Computed values

substitutional Cu on the Ru site in amorphous Ru37Ta37N26, site-averaged by PBEsol on r2SCAN geometries (remark: not checked against measurements; a learned potential made the glass; only 1 site gave a value; sites were chosen for an easy hop of the host's atom) -> vacancy binding energy, Eb, with a neighbouring Ru vacancy (positive if attractive) 0.22 eV, activation energy of the vacancy hop relative to that of Ru itself (difference in barriers minus vacancy binding) -1.10 eV